{"compound": "Ga2BiS4", "space_group": "P4/nnc", "method": "DFT (r2SCAN)", "volumetric mass density [g cm⁻³]": 4.53, "ΔE vs. competing phases [meV per atom]": -34, "cohesive energy of the solid [eV atom⁻¹]": 3.54}
{"compound": "Re2VC2", "space_group": "P63/mmc", "method": "DFT (r2SCAN)", "volumetric mass density [g cm⁻³]": 14.04, "ΔE vs. competing phases [meV per atom]": 103, "cohesive energy of the solid [eV atom⁻¹]": 7.19, "N(E_F) [per eV per atom]": 0.50}
{"compound": "InMgAsTe", "space_group": "P3m1", "method": "r²SCAN+rVV10", "volumetric mass density [g cm⁻³]": 4.64, "ΔE vs. competing phases [meV per atom]": 56, "cohesive energy of the solid [eV atom⁻¹]": 3.15}
{"compound": "δ-WO3", "method": "r²SCAN+rVV10", "volumetric mass density [g cm⁻³]": 7.52, "ΔE vs. competing phases [meV per atom]": -55, "cohesive energy of the solid [eV atom⁻¹]": 6.57, "observed": "density = 7.16 g/cm³ (triclinic), cohesive energy = 6.3084 eV per atom (triclinic, 0 K)"}
{"compound": "VTaC2", "space_group": "R-3m", "method": "DFT (r2SCAN)", "volumetric mass density [g cm⁻³]": 10.49, "ΔE vs. competing phases [meV per atom]": 62, "cohesive energy of the solid [eV atom⁻¹]": 7.52, "N(E_F) [per eV per atom]": 0.35}
{"compound": "VP2O7", "space_group": "P-1", "method": "DFT (r2SCAN)", "volumetric mass density [g cm⁻³]": 2.97, "ΔE vs. competing phases [meV per atom]": -9, "cohesive energy of the solid [eV atom⁻¹]": 5.56}
{"compound": "Zn3Ge5Re4O6N10", "space_group": "R3m", "method": "DFT (r2SCAN)", "volumetric mass density [g cm⁻³]": 8.67, "ΔE vs. competing phases [meV per atom]": 40, "cohesive energy of the solid [eV atom⁻¹]": 4.95}
{"compound": "Dy3CdO2B2H8Br3F2", "space_group": "P3", "method": "r²SCAN+rVV10", "volumetric mass density [g cm⁻³]": 5.62, "ΔE vs. competing phases [meV per atom]": 63}
{"compound": "PdSiTe", "space_group": "P213", "method": "DFT (r2SCAN)", "volumetric mass density [g cm⁻³]": 7.23, "ΔE vs. competing phases [meV per atom]": 145, "cohesive energy of the solid [eV atom⁻¹]": 3.93, "N(E_F) [per eV per atom]": 0.14}
{"compound": "MoV2TiO10", "space_group": "P21", "method": "r²SCAN+U", "volumetric mass density [g cm⁻³]": 3.15, "ΔE vs. competing phases [meV per atom]": 14}
{"compound": "SnGa2ZnN4", "space_group": "Cmc21", "method": "DFT (r2SCAN)", "volumetric mass density [g cm⁻³]": 6.37, "ΔE vs. competing phases [meV per atom]": 11, "cohesive energy of the solid [eV atom⁻¹]": 4.06}
{"compound": "Hf3O", "space_group": "Cmmm", "method": "DFT (r2SCAN)", "volumetric mass density [g cm⁻³]": 13.44, "ΔE vs. competing phases [meV per atom]": 26, "cohesive energy of the solid [eV atom⁻¹]": 6.92, "N(E_F) [per eV per atom]": 0.42}